DFT results

r2SCAN run on MgZn2O3, (10-10)-cut slab, about 10 Å thick ({211} on the underlying cubic axes), with Sn for the outermost Zn finished: ionization potential (IP) = 5.54 eV